* O vacancy near the interface of HfO2/SiO2 on Si(001) (model 2), interface 3 (2nd SiO2/HfO2) + 4.6 Å into a-HfO2, site with 3 bonded Hf: HSE (remark: one site in one model; one charge is only metastable; the glass itself may hold the carrier; a lower structure may be missing; this method missed its lab check) transition level above valence band of Si (+2/0) 1.44 eV, transition level below conduction band of Si (+2/0) -0.31 eV, transition level above valence band of amorphous HfO2 (+2/0) 4.52 eV, transition level below conduction band of amorphous HfO2 (+2/0) 1.03 eV, transition level above valence band of amorphous SiO2 (+2/0) 5.03 eV, transition level below conduction band of amorphous SiO2 (+2/0) 2.45 eV
* trigonal Te, P(i): HSE distance from the P atom to its nearest neighbour, Te (charge +3) 2.46 Å
* SiH3SiH2 adsorbed on Si-terminated Mo3Si(110) precovered with 3.7 N(CH3)2 per nm², 1.35 nm² cell: rev-vdW-DF2 (remark: the layer rearranges into a higher form than its reference, and a lower one may exist; an adsorbate has partly split; the search may have missed a lower arrangement of the layer) shortest bond from adsorbate Si to surface Si 2.30 Å, shortest bond from adsorbate Si to surface Mo 2.49 Å, shortest bond from adsorbate H to surface Mo 1.83 Å, longest Si-H bond length within the adsorbate 1.68 Å, Si-Si bond length within the adsorbate 2.71 Å
* non-crystalline In–Ga–Zn oxide with [In]:[Ga]:[Zn] = 10:1:1, O atom (bonded to 3 In and 1 Ga; 2.90 Å from the defect) at an O vacancy holding two H (charge 0; as two H on metals; the missing O was bonded to 2 Ga and 1 Zn; nearest metals Ga at 1.6 Å, Ga at 2.1 Å, Zn at 2.1 Å, Ga at 3.2 Å and In at 3.5 Å): r²SCAN (remark: not checked against measurements; a learned potential made the glass; includes a lasting rearrangement of the glass; with the core hole its sign may differ) initial-state O 1s binding-energy shift (relative to its element's mean in the defect-free film) 0.04 eV, initial-state O 1s binding-energy shift (relative to the same atom without the defect) 0.23 eV